Simulation summary

| compound | symmetry | system | functional | remark | IP [eV] | measured |
|---|---|---|---|---|---|---|
| CaTlTeI | - | Se replacing I in a sheet, 1 in 9 | PBEsol | doubtful | 5.90 | - |
| CuGaOS(001) | #14 | 14.7 Å film | HSE06 | - | 5.63 | - |
| Rb2AgPS4(001) | #2 | 10.1 Å film | HSEsol | - | 4.70 | - |
| 4H-SiC | P63mc | (10-10) surface, 5.3 Å film, hydrogen-capped | LDA | - | 5.08 | - |
| Sb6Se2Te7 | #8 | two-dimensional (2D) nanosheet, 2 layers | r²SCAN+D3(BJ) | doubtful | 4.81 | - |
| AlZrTaO6(100) | #102 | 9.3 Å film | LDA | - | 7.80 | - |
| SrZnO2 (strontium zincate) | #166 | (11-20) surface, 5.7 Å film | PBEsol | - | 4.39 | - |
| Ge6SiC(11-20) | #160 | 9.5 Å film | HSE06 | - | 4.85 | - |
| Zn2OS(110) | #122 | 8.7 Å film | r2SCAN | - | 6.16 | - |
| MgTi3O6 | - | (11-20) film, about 8 Å thick (on the ordered crystal's own axes), with C for the outermost O | HISS | - | 5.52 | - |
| PdSe6I2 | P-1 | sheet, 3 layers | r²SCAN+D3(BJ)-ATM | - | 5.68 | - |
| SrCuTaS4(110) | #11 | 9.2 Å film | MGGAC | - | 5.77 | - |
| BeZnTe2 | Cm | (010) surface, 10.3 Å film | SCAN+rVV10 | - | 5.45 | - |
| BaCu2Te2(010) | #62 | 4.4 Å film | LDA | - | 4.02 | - |
| Cd4ZnS4Se | Imm2 | (010) surface, 4.1 Å film | r2SCAN | - | 6.02 | - |
| In6N3PAs2(10-10) | #157 | 5.8 Å film | HSE06 | - | 5.49 | - |
| Li2BaSiTe4(100) | #121 | 15.0 Å film | LDA | - | 5.55 | - |
| Li2BaSrBi2(11-20) | #164 | 7.4 Å film | HSE12s | - | 3.78 | - |
| SrH2PbO2Br2 | Cm | (010) surface, 6.0 Å film | sX-LDA | - | 6.05 | - |
| Ba2VO4(001) | #139 | 13.3 Å film | r2SCAN | - | 1.04 | - |
| Ba2MgBi2(100) | #36 | 9.9 Å film | HSE06 | - | 3.66 | - |
| HgZn3Te4(010) | #8 | 8.7 Å film | PBEsol | - | 5.13 | - |
| ZrSHBr | R3m | sheet, 1 layer | vdW-DF3-opt1 | doubtful | 6.85 | - |
| CdS (cadmium monosulfide) | #160 | (11-20) surface, 8.2 Å film | LDA | - | 6.15 | CdS (P63mc): ionisation energy = 7.21 eV |